Computed values

According to optB88-vdW on rev-vdW-DF2 geometries, an ordered monolayer of the amine C10H6F17N (R-NH2 → RNH2*, R = 1H,1H,2H,2H-perfluorodecyl) on bare Pt(111) (2.5 molecules per nm², 1 per cell) (remark: not checked against measurements) has an average reaction energy per adsorbate (uncoated surface and gas as reference, negative = favourable) of -2.47 eV. According to rev-vdW-DF2, BH$_{2}$ on B-precovered Ru(10$\bar{1}$5) (11.8 B/nm²) (1.35 nm² surface supercell) has a shortest B–Ru bond length between adsorbate and surface of 2.16 Å, a shortest H–Ru bond length between adsorbate and surface of 1.73 Å and a maximum B–H bond distance in the adsorbate of 1.38 Å. According to r2SCAN + Landauer transport, P impurity at the bcc W Σ9 (114)[1$\bar{1}$0] symmetric tilt GB (interstitial dopant, areal concentration 2.35×10¹⁸ m⁻²) (remark: this method missed its lab check on pure metals' clean boundaries; the functionals differ widely on the added resistance; may not be converged) has a solute contribution to the specific grain boundary resistance of 0.34 fΩ m², an area-normalized resistance of 1.66 fΩ m², a mean probability of electron backscattering at the interface of 59.1 % and a Landauer G/A of 0.3558 ×10¹⁵ S/m². At the HSE level, Al on Si's site next to Si on N's site in beta-Si3N4 (space group P63/m) (on the N site with 3 Si neighbours at a mean 1.73 Å, net spin 0 μB at charge +2 and 1 μB at charge +1) (remark: it has rearranged away from the named sites; one charge is never the lowest (negative U); such energies were too low in their lab check) shows a vertical emission energy for radiative electron capture at charge state +2 of 2.36 eV, a vertical absorption energy for exciting an electron from the defect at charge +1 to the conduction band of 5.62 eV, a classical (Franck-Condon) emission energy for radiative hole capture at charge +1 of 0.14 eV and an E$_{abs}$ for hole photoemission to the valence band from q = +2 (vertical) of 3.41 eV. At the r2SCAN+rVV10 on rev-vdW-DF2 geometries level, an ordered monolayer of the phosphonic acid C4H11O3P (R-PO(OH)2 → RPO3H* + ½ H2, R = butyl) on bare WC(0001), ending in W (grafting density 4.55 molecules/nm², 1 per simulation cell) (remark: this kind of calculation missed its lab check; such changes were mostly too negative) shows a work-function modification Δϕ due to the coating of -3.08 eV. At the PBEsol on HSE06 geometries level, the Si$_\text{Al}$-Sc$_\text{Al}$ complex in wurtzite AlN (space group #186) (charge 0, spin 1/2, about C1 symmetry, nucleus: Sc with 4 N at 2.05 to 2.13 Å, part of the defect and with the most spin) (remark: transition-metal guests' couplings missed their lab check; the orbital term is left out, and may be large) shows a ⁴⁵Sc isotropic hfc constant of 68.1 MHz and a b(⁴⁵Sc) (where A$_{∥}$ = a + 2b) of 28.6 MHz. According to r2SCAN+rVV10//rev-vdW-DF2, the dissociation of adsorbed H$_{2}$O into adsorbed OH and H on the Si/Ti-terminated Ti$_{5}$Si$_{3}$(0001) surface (remark: not checked against measurements; run without spin, with rev-vdW-DF2's change with spin added; the program warned about an electronic state) has a reaction energy for separately adsorbed reactants and products of -2.92 eV. According to DD-r2SCAN, the Sn$_\text{Ga}$-Mn$_\text{Ga}$ complex in wurtzite GaN (total spin moment of 4 μB in the +1 charge state and 5 μB in the 0 charge state) (remark: such values missed their lab check) has an energy released on relaxing charge state +1 from the equilibrium geometry of charge state 0 to its own of 0.64 eV, a dimensionless Huang–Rhys coupling constant S for the defect relaxing in charge state +1 from its charge 0 geometry of 12, an effective phonon energy at charge +1, +1/0 configuration coordinate of 50 meV, an energy released on relaxing charge state 0 from the equilibrium geometry of charge state +1 to its own of 0.73 eV, a dimensionless Huang–Rhys coupling constant S for the defect relaxing in charge state 0 from its charge +1 geometry of 13 and an effective phonon energy at charge 0, +1/0 configuration coordinate of 50 meV. According to r2SCAN+rVV10//rev-vdW-DF2, NH$_{3}$(a) → NH$_{2}$(a) + H(a) on the Mo(321) surface with a preadsorbed fluorine density of 10.8 atoms/nm² (1.11 nm² surface supercell) (remark: not checked against measurements) has a reaction energy for separately adsorbed reactants and products of -0.30 eV. At the PBEsol ΔSCF on HSE06 geometries level, a C atom (bonded to 4 Si at 1.86 to 1.90 Å; 3.2 Å from the defect's centre; 6.8 Å into the 4H-SiC from the other interface) at Si on C's site (charge 0; 6.8 Å into the 4H-SiC from the interface) in a stack of 4H-SiC(11$\bar{2}$0) with an overlayer of SiO$_{2}$ (remark: atoms' shifts narrowly missed their lab check; one small model of the interface) shows an E$_{B}$(C 1s, with defect) − E$_{B}$(C 1s, same atom without defect) of -0.03 eV, an initial-state contribution to the C 1s core-level shift relative to the same atom without the defect of 0.02 eV and a final-state contribution to the C 1s core-level shift relative to the same atom without the defect of -0.05 eV. According to LDA on r2SCAN+rVV10 geometries, a substrate-free ZrO$_{2}$ film 8 cation layers thick, cut parallel to the (010) plane of the non-polar Pbcn crystal (pristine surface, indexed using lattice parameters 5.0, 5.6 and 5.2 Å) (remark: not checked against measurements; the Pbcn crystal isn't quite a minimum; it may have no barrier to the lower form; only metastable) has a surface energy σ (mean of both faces) of 2.65 J/m² and a ΔE vs. bulk monoclinic (P21/c) of 736.0 meV per cation. According to r2SCAN+rVV10, cation-codoped polar orthorhombic ZrO$_{2}$ containing Mg (3.12% of cation sites) and W (3.12% of cation sites) (0 GPa, one Zr$_{30}$MgWO$_{64}$ quasirandom supercell, spatially uniform +P to −P switching, tetragonal pathway) (remark: this method missed its lab check; real films switch at far lower fields) has an intrinsic coercive field for forward switching, from the steepest slope of the energy path of 6.8 MV/cm and an intrinsic coercive field from max. dE/dP along the path, backward switching of 10.3 MV/cm. According to GGA-PBEsol, the band of the antisymmetric deformation of CH3 bonded to C (2 modes per cell) at the reacting site after the step O-SiMe3* + ZnEt2 → O-ZnEt* + SiMe3Et (earlier: SiMe3(NMe2) binds at O-H and loses NMe2 as HNMe2) on α-Al$_{2}$O$_{3}$(0001) (hydroxylated, bridging OH: 15.3 nm⁻²) (1.4 nm² supercell) (remark: not checked against measurements; another conformer than in r2SCAN+rVV10; the product may have lower forms; rough, from few k-points) has a per-cell infrared absorption intensity summed over x and y in the surface plane of 7.2 km/mol. According to r²SCAN, Re$_\text{Au}$ in AuAl$_{2}$ (space group #225) has a Re Bader charge of -5.10 e, a local magnetic moment on Re of 0 μ_B, an Ω$_{rel}$ of 2.5 Å^3 and a minimum Re-Al distance of 2.53 Å. At the LDA on r2SCAN+rVV10 geometries level, a shorted MIM capacitor with a wurtzite AlN(0001) dielectric and Nb(111) electrodes (8 cation layers thick, bcc Nb strained to match the film, abrupt interfaces, single domain) (remark: the same calculation in HSE06 missed its lab check; an electrode reconstructed) shows an E$_{C}$ − E$_{F}$ at the interface that the polarisation points away from of 2.12 eV, an n-type Schottky barrier with polarisation pointing towards the interface of 2.29 eV, a φ$_{Bp}$ at the interface where P points from the electrode into the film of 2.21 eV and a φ$_{Bp}$ at the interface where P points from the film into the electrode of 2.04 eV. According to PW6B95-D3(BJ)//ωB97X-D3(BJ), the gas-phase silylation BBr3 + SiH2Cl2 → BBr2SiHCl2 + HBr (remark: not checked against measurements) has a 298 K reaction enthalpy of 74.0 kJ/mol. At the DD-PBE0 level, H interstitial defect in a-In-Ga-Sn-Zn-O (In:Ga:Sn:Zn = 2:1:1:2 at.) (mean over samples, E$_{F}$ = E$_{CBM}$, vs. ½H$_{2}$) (remark: a learned potential made the glass; not checked against measurements) shows a lowest defect formation energy over all sites, charge state +1 of -0.91 eV and a formation energy E$_{f}$ at the most favorable site for charge -1, with the -1 state restricted to the hydride of 0.64 eV. According to RPBE//rev-vdW-DF2, the reaction Mo(C6H6)* → Mo(cyclo[CCHCHCHCHCH])* + H* on Si-terminated Mo3Si(110) precovered with 17.7 Si per nm² (1.35 nm² surface supercell) (remark: the surface itself rearranges; the layer rearranges into a lower form than its reference; the barrier may be far too high, as the path may not begin at the reactant's lowest pose; the search may have missed a lower arrangement of the layer; the barrier may be too low, as DFT didn't follow the whole path) has a reverse activation energy relative to the separately adsorbed products of 1.31 eV. According to r²SCAN, (100) cleavage of NiGa (space group #221) (interlayer spacing 1.44 Å at the cut, Ga termination on one face and Ni on the other) (remark: r2SCAN probably overstates the clean faces' magnetism) has a rigid-body separation energy E$_{sep}$ at a crack opening of 0.15 Å of 0.087 J/m², a rigid-body separation energy E$_{sep}$ at a crack opening of 0.3 Å of 0.321 J/m², a rigid-body separation energy E$_{sep}$ at a crack opening of 0.45 Å of 0.632 J/m², a rigid-body separation energy E$_{sep}$ at a crack opening of 0.6 Å of 0.977 J/m², a rigid-body separation energy E$_{sep}$ at a crack opening of 0.65 Å of 1.097 J/m² and a rigid-body separation energy E$_{sep}$ at a crack opening of 0.8 Å of 1.462 J/m². At the RPBE//rev-vdW-DF2 level, SiCH3(ads) on the mixed Sc–Si termination of ScSi(010) (unit cell edges c < a < b) (remark: the same calculation in rev-vdW-DF2 missed its lab check) shows a formation energy taking CH$_{4}$(g), SiH$_{4}$(g) and H$_{2}$(g) as reference states of 0.42 eV. At the r²SCAN level, interstitial O near the interface of amorphous HfO2 on amorphous InGa3Zn2O8 (2.5 Å into the amorphous HfO2 from interface 1, bonded to 2 Hf + 1 O at charge +2, bonded to 3 Hf + 1 Zn at charge -2) (remark: one site in one model; a metastable level in HSE06; the defect moves or rebonds away from this site; the same calculation in HSE06 missed its lab check) shows a Fermi level above the amorphous InGa$_{3}$Zn$_{2}$O$_{8}$ VBM at which charge states 0 and -1 have equal formation energy of 1.70 eV. According to r2SCAN-D4/SMD//B3LYP-D4, acid hydrolysis of the In–As bond in the InAs cluster model In(OH)$_{2}$(H$_{2}$O)-AsH$_{2}$ by aqueous H$_{3}$O⁺ (hydrolysis in 1 M etchant with 4 extra explicit solvent waters) (remark: this method missed its lab check; the change with temperature is unreliable; the metal has fewer neighbors than in many solids, so may react far more easily than its film; the metal may hold too few waters; ωB97M-V's barriers on metals are below measured ones) has a base-10 logarithm of the per-bond Eyring rate in s⁻¹ at 80 °C and an etchant concentration of 1 mol L⁻¹ of 0.6 and a base-10 logarithm of the per-bond Eyring rate in s⁻¹ at 160 °C and an etchant concentration of 1 mol L⁻¹ of 2.9. At the RPBE ΔSCF on r2SCAN+rVV10 geometries level, an O atom (bonded to C; one of 2 alike) of intact adsorbed Mo(CO)6 on bare (110)-oriented tantalum surface (adsorbate coverage of 0.81 per nm²) (remark: its lab check passed, but had no case like this; a charge-transfer final state, so the main line may lie higher) shows an O 1s core-level binding energy (CLBE, Fermi-level reference, aligned to one measured peak) of 532.26 eV. At the r2SCAN molecular dynamics level, the recoil ejection of HfF from the surface of initially bare monoclinic HfO2(-111), then modified (O replaced by 2 F: 0.8 per nm²) (kick along the outward normal to the group HfF as a whole with ligands that it shared with its neighbours, which has 6 Hf-O and 2 F-Hf bonds to the surface and whose Hf lies 1.59 Å below the highest atom, 1.31 nm² cell at 0 K) (remark: not checked against measurements; it probably comes clear as an ion, and the cost of making it neutral is counted; may be off, as the trajectory didn't conserve energy well) shows an estimated asymptotic outward kinetic energy of HfFO$_{2}$ for an initial recoil energy of 22.75 eV of 0.64 eV. According to HSE06 ΔSCF on r2SCAN+rVV10 geometries, a C atom (bonded to 3 H and Al; one of 2 alike) of intact adsorbed AlMe2(OiPr) on 4H-SiC(0001), with one OH on each top Si atom (coverage 1.02 per nm²) (remark: its lab check passed, but had no case like this; an idealized termination) has a C 1s BE (vs. E$_{vac}$ of the adsorbate-free surface, one-point calibration to experiment) of 287.83 eV and a ΔE$_{B}$(C 1s) relative to the substrate line of -0.02 eV. According to rev-vdW-DF2, dissociation of adsorbed AlH$_{3}$Br into AlH$_{2}$Br* and H* on Al-terminated ZrAl$_{3}$(110) (D0₂₃ structure) (remark: this method puts whole depositions too far uphill) has a reaction energy for separately adsorbed reactants and products of -0.27 eV. At the LDA on rescaled PBEsol geometries level, Co(553) surface (space group #225) (unreconstructed (111) vicinal) (remark: not checked against measurements) shows a WF of 5.12 eV. When Co (fcc, Fm-3m) is measured, the work function is 5 eV. According to DD-PBE0 on HSE06 geometries, Tc$_\text{Sn}$ in cassiterite (SnO$_{2}$) (charge +2, spin 1/2, about D2h symmetry, nucleus: Sn with 6 O at 2.04 to 2.14 Å, 3.21 Å from the atom with the most spin, mean of 2 alike) (remark: the isotropic part lacks core polarization) has a Fermi contact term of the ¹¹⁹Sn hyperfine interaction of -594 MHz and an axial component b of the tin-119 hyperfine tensor (A∥ = A$_{iso}$ + 2b) of -20.5 MHz. According to r²SCAN, an O atom (bonded to 2 In and 1 Zn; 3.20 Å from the defect) at interstitial H (charge -1; as a hydroxyl; nearest metals Zn at 2.4 Å, In at 2.4 Å, Zn at 2.4 Å, In at 2.5 Å and Zn at 2.9 Å) in a-In–Ga–Zn–O with cation ratio In:Ga:Zn = 5:1:6 (remark: such values missed their lab check; a learned potential made the glass; the structure isn't a minimum in HSE06; it may ionize in a larger cell; metals trap two of the electrons, and in HSE06 such forms are almost never as stable as charge +1) has a ¹⁷O quadrupolar coupling constant C_Q of 4.56 MHz and an asymmetry parameter of the nuclear quadrupole interaction of 0.67. At the rev-vdW-DF2//r2SCAN+rVV10 level, the reaction O(surface) + 2 HCl(g) → 2 Cl(surface) + H2O(g) on initially bare Cu2O(111), after replacing 0.8 O per nm² by 2 Cl each (1.24 nm² cell) (remark: not checked against measurements; a rebuilt layer, which a real surface needn't reach; its electronic state is in doubt) shows a ΔE$_{r}$ averaged over coverage from 0 to this value of -3.03 eV. According to ωB97M-V/C-PCM//B3LYP-D4, SiH$_{2}$(OH)-SiH$_{3}$ + HF$_{2}$⁻ + NH$_{4}$⁺ (aqueous Si–Si cleavage, Si cluster model) (3 extra explicit H2O, [preassociated etchant] = 1 M, associative mechanism) (remark: this method missed its lab check; in ωB97M-V/SMD it lies below a neighboring minimum, so is no barrier from that side) has a relative Gibbs energy of TS4 (hydrogen transfer, 25 °C, separated reactants taken as zero) of 43.6 kJ/mol. At the GGA-PBEsol level, ZrO$_{2}$ in the monoclinic P21/c structure, La content 6.25% of cation sites, oxygen-vacancy content 1.56% compensating and 3.12% uncompensated, per oxygen site (relaxed lattice parameters and positions (zero stress), one Zr$_{30}$La$_{2}$O$_{61}$ SQS, no configurational averaging) (remark: not checked against measurements) shows an energy relative to the polar orthorhombic Pca2_1 phase of -22.1 meV per formula unit.